DFT results

We ran HSE06 on a lead-on-tantalum substitution in Ta₂Co (I4/mcm, #140) (x_Pb = 25%) and found that its density of electronic states g(E) within roughly 0.4 eV on either side of the Fermi level is 0.541 states/eV per atom.